Computed values

| compound | symmetry | case | method | remark | result |
|---|---|---|---|---|---|
| zirconium cobalt nickel silicide (ZrCoNi5Si6) | Cmm2 | - | LAK | doubtful: it includes the strain energy of another functional's geometry | ΔEf -0.38 eV/atom |
| yttrium scandium nitride (YScN2) | I4_1/amd | (001)-oriented surface, 11.6 Å film | DFT-PBEsol | - | EA 3.28 eV |
| hafnium cobalt germanide (Hf2Co3Ge) | - | (10-10) film, about 9 Å thick (on the ordered crystal's own axes), with Ni for the outermost Co | DFT-PBEsol | - | mean NN distance 2.477 angstrom; thickness excluding van der Waals radii 7.287 angstrom; separation between a replacement atom and the closest atom in the rest of the thin film 2.399 angstrom |
| scandium nitride (Sc2N) | R-3m | (11-20)-oriented surface, 9.6 Å film | DFT-PBEsol | - | electronic DOS in a window of about ±0.2 eV centered on the Fermi energy 1.012 states/eV per atom |
| strontium calcium germanide (SrCaGe) | P4/nmm | (100)-oriented surface, 7.3 Å film | MACE-MPA-0 (machine-learned potential) | - | surface energy per unit area 0.56 J/m² |
| Hf3TaRh2 | P4/mmm | - | r2SCAN+SOC | doubtful: it includes the strain energy of another functional's geometry | ΔEf -0.61 eV/atom |
| strontium bismuth oxide (Sr3BiO6) | R-3 | - | SG4 | - | electronic DOS in a window of about ±0.4 eV centered on the Fermi energy 0.933 states/eV per atom |
| Sr-Mg-Ga-Sn compound Sr2Mg3GaSn4 | P-4m2 | neutral point defect Sr_Mg (5-fold site), 30-atom cell | hybrid DFT (HSE06) | - | electronic DOS in a window of about ±0.4 eV centered on the Fermi energy 0.215 states/eV per atom |